DFT results

compound  symmetry  system  theory  result
trigonal CdSSeZn  P3m1  Cu-for-Zn substitution (Cu_Zn), on 1 of 9 sublattice sites  GGA-PBE  lattice constant a 4.060 Å; lattice constant c 6.853 Å; mean distance from the doped site to its 4 nearest neighbours 2.409 Å; change in volume per atom -1.064 %
WMoSe4  P-6m2  -  PBE+D3(BJ)  lattice constant a 3.279 Å; lattice constant c 12.76 Å; density 8.324 g/cm³; mean distance to the nearest neighbour 2.532 Å; mean distance from Se to its 3 nearest neighbours 2.532 Å
ZnAl2Se4  I-4  Ge substituting for Al (site 2 of 2), 25% Ge  r²SCAN  lattice constant a 5.630 Å; lattice constant c 10.94 Å; mean distance from the doped site to its 4 nearest neighbours 2.539 Å; change in volume per atom 2.410 %
trigonal Mg3Sb2 (magnesium antimonide)  P-3m1  In-for-Mg substitution (In_Mg) (6-fold site), 1-in-27 doping, with -1.5% equibiaxial strain parallel to (0001)  GGA-PBEsol  lattice constant a 4.484 Å; lattice constant c 7.270 Å; mean distance from the doped site to its 6 nearest neighbours 3.094 Å; change in volume per atom 0.585 %
Pb2TiSnO6  I4mm  -  GGA-PBEsol  lattice constant a 5.656 Å; lattice constant c 8.082 Å
InGa3N4  P1  -  r²SCAN  lattice constant a 3.271 Å; lattice constant b 5.690 Å; lattice constant c 6.260 Å; density 6.343 g/cm³; mean distance to the nearest neighbour 1.971 Å; mean distance from In to its 4 nearest neighbours 2.110 Å
orthorhombic CuSn4 intermetallic  Ccce  -  GGA-PBEsol  lattice constant a 6.283 Å; lattice constant b 11.80 Å; lattice constant c 6.271 Å; density 7.694 g/cm³; mean distance to the nearest neighbour 2.752 Å; shortest distance between two atoms 2.752 Å
trigonal titanium tungsten nitride (TiWN)  P3m1  Ta-for-W substitution (Ta_W), on 1 of 9 sublattice sites  GGA-PBEsol  lattice constant a 2.982 Å; lattice constant c 4.671 Å; mean distance from the doped site to its 3 nearest neighbours 2.120 Å; change in volume per atom 0.571 %
rhombohedral Pb2SeTe  R-3m  -  GGA-PBE  lattice constant a 4.519 Å; lattice constant c 44.29 Å
Ti5CN4  I4/m  Mn substituting for Ti (next to 2 C and 4 N), 6.67% Mn  GGA-PBE  lattice constant a 6.744 Å; lattice constant c 4.237 Å; mean distance from the doped site to its 6 nearest neighbours 2.120 Å; change in volume per atom -0.715 %
HfZr3O8  Pmm2  Y substituting for Zr (site 1 of 2), 1 in 6  GGA-PBEsol  lattice constant a 3.626 Å; lattice constant b 7.229 Å; lattice constant c 5.158 Å; mean distance from the doped site to its 4 nearest neighbours 2.249 Å; change in volume per atom 2.233 %
monoclinic cadmium mercury telluride (Cd4HgTe5)  Cm  Sb-for-Cd substitution (Sb_Cd) (site 4 of 4), on 1 of 12 sublattice sites  GGA-PBE  lattice constant a 8.213 Å; lattice constant b 4.697 Å; lattice constant c 19.49 Å; mean distance from the doped site to its 4 nearest neighbours 3.055 Å; change in volume per atom 2.027 %